Task: estimate the DFT-r2SCAN result for MgS3Zn2 [#44].
Answer: r2SCAN high-frequency relative permittivity 4.80

Task: estimate the DFT-r2SCAN result for SSiTe [#148].
Answer: r2SCAN high-frequency relative permittivity 4.72

Q: What does DFT-r2SCAN give for Cd2AlPN4 [I-4]?
A: The r2SCAN high-frequency relative permittivity is 5.32.

Q: What does DFT-r2SCAN give for Cs2F6HgZn [#225]?
A: The r2SCAN high-frequency relative permittivity is 2.83.

Task: estimate the DFT-r2SCAN result for F6MgSi [#148].
Answer: r2SCAN high-frequency relative permittivity 1.89

Q: What does DFT-r2SCAN give for Y6RuI10 [P-1]?
A: The r2SCAN high-frequency relative permittivity is 7.13.

Q: What does DFT-r2SCAN give for Br3RbSn [#161]?
A: The r2SCAN high-frequency relative permittivity is 4.19.

Task: estimate the DFT-r2SCAN result for H2O7Si3 [#5].
Answer: r2SCAN high-frequency relative permittivity 2.32

Task: estimate the DFT-r2SCAN result for Ba2GeS4 [#62].
Answer: r2SCAN high-frequency relative permittivity 4.82

Task: estimate the DFT-r2SCAN result for Be2La2O7Ti [#4].
Answer: r2SCAN high-frequency relative permittivity 3.89

Task: estimate the DFT-r2SCAN result for Cl6HgPb2 [#2].
Answer: r2SCAN high-frequency relative permittivity 4.47

Task: estimate the DFT-r2SCAN result for CaPbO3 [Pnma].
Answer: r2SCAN high-frequency relative permittivity 5.42

Task: estimate the DFT-r2SCAN result for AgBiS2 [R-3m].
Answer: r2SCAN high-frequency relative permittivity 15.01

Task: estimate the DFT-r2SCAN result for Ba2H5Ir [#9].
Answer: r2SCAN high-frequency relative permittivity 6.72

Task: estimate the DFT-r2SCAN result for Zr2N2Se [P63/mmc].
Answer: r2SCAN high-frequency relative permittivity 9.34

Task: estimate the DFT-r2SCAN result for Rb2PbF6 [P-3m1].
Answer: r2SCAN high-frequency relative permittivity 2.29

Task: estimate the DFT-r2SCAN result for In2P4Sr3 [#58].
Answer: r2SCAN high-frequency relative permittivity 8.41

Q: What does DFT-r2SCAN give for F6PaRb [#67]?
A: The r2SCAN high-frequency relative permittivity is 2.23.

Task: estimate the DFT-r2SCAN result for BeClF [Cc].
Answer: r2SCAN high-frequency relative permittivity 2.17

Q: What does DFT-r2SCAN give for CsGaS2-mC16?
A: The r2SCAN high-frequency relative permittivity is 3.67.

Q: What does DFT-r2SCAN give for Ge2SbTe2 [#160]?
A: The r2SCAN high-frequency relative permittivity is 35.64.

Q: What does DFT-r2SCAN give for BaBiIO2 [#63]?
A: The r2SCAN high-frequency relative permittivity is 4.47.

Q: What does DFT-r2SCAN give for PtSi2As2 [P21]?
A: The r2SCAN high-frequency relative permittivity is 19.63.

Q: What does DFT-r2SCAN give for Se2SnSr [#25]?
A: The r2SCAN high-frequency relative permittivity is 13.82.

Task: estimate the DFT-r2SCAN result for chalcopyrite CdGeP2.
Answer: r2SCAN high-frequency relative permittivity 10.76
Measurements on CdGeP2 (I-42d) find an electronic permittivity of 9.85 (chalcopyrite).

Q: What does DFT-r2SCAN give for Rb2Ca(SeO3)2 [R-3m]?
A: The r2SCAN high-frequency relative permittivity is 2.83.

Task: estimate the DFT-r2SCAN result for PbFCl-type BrCaF.
Answer: r2SCAN high-frequency relative permittivity 3.00

Q: What does DFT-r2SCAN give for N2Na2Si [#72]?
A: The r2SCAN high-frequency relative permittivity is 3.43.

Q: What does DFT-r2SCAN give for Cs2HgSnTe4 [#121]?
A: The r2SCAN high-frequency relative permittivity is 6.86.

Task: estimate the DFT-r2SCAN result for NaSb [#14].
Answer: r2SCAN high-frequency relative permittivity 10.50

Q: What does DFT-r2SCAN give for I-AuBr?
A: The r2SCAN high-frequency relative permittivity is 5.28.

Task: estimate the DFT-r2SCAN result for H8La2Sr [#139].
Answer: r2SCAN high-frequency relative permittivity 6.50